crystal  symmetry  system  method  remark  result  experimental value
HAl5O8  P63mc  Zn substituting for Al (site 2 of 3), 1 in 10  DFT (PBE)  -  total spin moment m_s of the cell 1 μ_B; maximum atom-resolved spin moment 0.189 μ_B  -
HfNbN2(001) surface  Pmmn, no. 59  film 15.8 angstroms in thickness  DFT (PBEsol)  -  workfunction 3.7 eV  -
2H-TaS2  -  isolated sheet, 3-layer stack  PBE+D3(BJ)  -  avg. NN distance r_NN 2.467 Å; thickness d from the bottommost to the topmost atom 14.89 Å; mean interlayer spacing ⟨d⟩ 5.877 Å  -
YSc2N3  Cmcm  (001) surface, 11.7 Å film  r2SCAN meta-GGA  -  valence band maximum below the vacuum level 3.4 eV  -
Cs2PtCl6  Fm-3m, no. 225  S_Cl, substitution level 1/24  r2SCAN0  -  computed energy gap between occupied and unoccupied states 3.096 eV; total spin moment m_s of the cell 1 μ_B; maximum atom-resolved spin moment 0.543 μ_B  -
ordered LiCl0.75Br0.25  R-3m, no. 166  neutral V_Li (next to 6 Cl), calculated in a cell of 32 atoms  DFT (PBEsol)  doubtful: the moment doesn't fit the electron count, so bands are partly filled on this k-mesh  total spin moment m_s of the cell 0.576 μ_B; maximum atom-resolved spin moment 0.109 μ_B  -
EuY2Se4  I-42d, no. 122  Sr_Y, substitution level 1/8  DFT (PBE)  -  a-axis length 8.892 Å; length of lattice vector c 8.845 Å; average distance from the dopant site to its 8 nearest neighbors 3.155 Å; ΔV_atom/V_atom 1.613 %  -
RhCo(001) surface  C2/m, no. 12  film 15.8 angstroms in thickness  DFT (PBEsol)  -  electronic density of states near the Fermi level (within about 0.2 eV) 1.396 states/eV per atom; near-E_F spin polarization -12.67 %; maximum atom-resolved spin moment 1.900 μ_B  -
ZrSnS2Se2  -  neutral V_S in a sheet, calculated in a cell of 36 atoms  DFT (PBE)  -  thickness d from the bottommost to the topmost atom 3.284 Å; average outward displacement of the defect's nearest neighbors 0.466 Å; greatest distance moved by any host atom 0.522 Å  -
ZrRuNiSi2  I-4m2, no. 119  neutral V_Ni, calculated in a cell of 25 atoms  DFT (PBE)  -  average outward displacement of the defect's nearest neighbors -0.239 Å; greatest distance moved by any host atom 0.240 Å  -
Ti3MoCo2(110) surface  Fmm2, no. 42  film 8.6 angstroms in thickness  DFT-LDA  -  workfunction 4.3 eV  -
WMoN2  P63/mmc  Cl substituting for N, 1 in 16  DFT (PBEsol)  -  electronic density of states near the Fermi level (within about 0.4 eV) 0.463 states/eV per atom  -
TaTi7Si8  Pmmm, no. 47  Nb_Ti (site 5 of 5), substitution level 1/14  DFT (PBEsol)  -  substitution energy E_sub 0.4 eV  -
wurtzite AlN  P63mc  under -1.5% of biaxial strain in the (0001) plane  PBEsol+D3(BJ)  -  computed maximum gap around the Fermi energy 4.259 eV; computed energy gap between occupied and unoccupied states 4.259 eV  unstrained AlN (wurtzite, P63mc): band gap 6.2 eV (298 K)
BiSbSeTe2  C2/m, no. 12  isolated sheet, number of layers: 1  DFT-LDA  -  EA 4.4 eV  -
WTaS2Se2  P-6m2, no. 187  In_Ta, substitution level 1/4  PBE+D3(BJ)  -  electronic density of states near the Fermi level (within about 0.4 eV) 0.275 states/eV per atom  -
TiPtCuAl3(010) surface  Amm2, no. 38  film 5.5 angstroms in thickness  DFT (PBE)  -  surface energy γ 1.8 J/m²  -
ordered Cs0.25K0.5Na0.25  P4/mmm, no. 123  -  PBE+D3(BJ)  -  electronic density of states near the Fermi level (within about 0.4 eV) 0.848 states/eV per atom; enthalpy of mixing ΔH_mix from the P4/mmm end members CsK3 and CsNa3 2.846 meV atom⁻¹  -
ZnGeP2  P-4m2, no. 115  -  r2SCAN meta-GGA  -  a-axis length 3.804 Å; length of lattice vector c 5.479 Å  -
ordered W0.5Mo0.5S2  Pmmn, no. 59  isolated sheet, 2-layer stack  HSE06@PBE  -  EA 3.8 eV  -
NbWS2Se2  P-6m2, no. 187  P_S, substitution level 1/8  PBE+D3(BJ)  -  a-axis length 3.283 Å; length of lattice vector c 12.27 Å; average distance from the dopant site to its 3 nearest neighbors 2.447 Å; ΔV_atom/V_atom -0.731 %  -
InAl5N6  P3m1, no. 156  C_N (site 6 of 6), substitution level 1/24  PBEsol+D3  -  computed maximum gap around the Fermi energy 1.065 eV; computed energy gap between occupied and unoccupied states 0.000 eV  -
Ta4Co2N  Fd-3m, no. 227  Cu_Co, substitution level 1/8  DFT (PBE)  -  electronic density of states near the Fermi level (within about 0.4 eV) 0.895 states/eV per atom; near-E_F spin polarization -16.11 %; total spin moment m_s of the cell 7.058 μ_B; maximum atom-resolved spin moment 0.793 μ_B  -
L10 FeNi(110) surface  -  film 8.7 angstroms in thickness  r2SCAN+rVV10  -  net magnetization 1.8 Bohr magnetons per atom  -
ordered In0.25Ga0.5Al0.25As  R3m, no. 160  -  HSEsol  -  computed maximum gap around the Fermi energy 0.679 eV; computed energy gap between occupied and unoccupied states 0.679 eV  -
MgInAlO4  Imma, no. 74  neutral V_In, calculated in a cell of 28 atoms  r2SCAN meta-GGA  -  average outward displacement of the defect's nearest neighbors 0.071 Å; greatest distance moved by any host atom 0.108 Å  -
TiOCl  Pmmn, no. 59  isolated sheet, number of layers: 1  DFT-LDA  doubtful: it includes the strain energy of another functional's geometry  formation energy -2.6 eV/atom  -
HfZrO4  I41/a  -  PW91  -  computed maximum gap around the Fermi energy 4.288 eV; computed energy gap between occupied and unoccupied states 4.288 eV  -
ordered Cd0.5Hg0.5Te  P3m1, no. 156  Al_Hg, substitution level 1/9  PBE+D3  doubtful: it includes the strain energy of another functional's geometry  substitution energy E_sub -0.4 eV  -
ZnAgZr4  Cmmm, no. 65  -  PET-OMAD-S (machine-learned potential)  -  polycrystalline shear wave velocity 1.867 km s⁻¹; θ_D^el 230.5 K  -
TlSe(10-10) surface  P63/mmc, no. 194  film 13.5 angstroms in thickness  DFT (PBE)  -  electronic density of states near the Fermi level (within about 0.2 eV) 0.402 states/eV per atom  -
ordered Ge1.5Sn1.5N4  P-6, no. 174  -  HSE06 hybrid DFT  -  computed bandgap energy 2.1 eV  -